Calculated properties

Al6C3N2 (10-11) [No. 166] by r2SCAN -> ΔE_ads of undissociated H2 at the r²SCAN level -0.08 eV
SrCd4Ge2 (041) [No. 65] by r2SCAN -> ΔE_ads of undissociated H2 at the r²SCAN level -0.10 eV
Sc4SiN3 [P63/mmc], (10-10) surface by r2SCAN -> ΔE_ads of undissociated H2 at the r²SCAN level -0.16 eV
Ti3Ge (110) [No. 82] by r2SCAN -> ΔE_ads of undissociated H2 at the r²SCAN level -0.34 eV
Sc3InS (101) [No. 62] by r2SCAN -> ΔE_ads of undissociated H2 at the r²SCAN level -0.22 eV
HfMoN (001) [No. 129] by r2SCAN -> ΔE_ads of undissociated H2 at the r²SCAN level -0.18 eV
Sc6Mg3O (10-11) [No. 166] by r2SCAN -> ΔE_ads of undissociated H2 at the r²SCAN level -0.22 eV
Sc6TeSe5 (10-1) [No. 12] by r2SCAN -> ΔE_ads of undissociated H2 at the r²SCAN level -0.16 eV
PbY4Te3 (100) [No. 139] by r2SCAN -> ΔE_ads of undissociated H2 at the r²SCAN level -0.23 eV
scandium monoxide (ScO) [No. 59], (031) face by r2SCAN -> ΔE_ads of undissociated H2 at the r²SCAN level -0.18 eV
Ba2Ti3O8 [C2/m], (31-1) surface by r2SCAN -> ΔE_ads of undissociated H2 at the r²SCAN level -0.10 eV
cesium aluminate (CsAlO2) [No. 227], (111) face by r2SCAN -> ΔE_ads of undissociated H2 at the r²SCAN level -0.16 eV
CsScW2O8 (0001) [No. 164] by r2SCAN -> ΔE_ads of undissociated H2 at the r²SCAN level -0.07 eV
Nb4NiGa (211) [No. 124] by r2SCAN -> ΔE_ads of undissociated H2 at the r²SCAN level -0.44 eV
YCu2O4 (111) [No. 15] by r2SCAN -> ΔE_ads of undissociated H2 at the r²SCAN level -0.72 eV
Sc6Ga2N (100) [No. 225] by r2SCAN -> ΔE_ads of undissociated H2 at the r²SCAN level -0.18 eV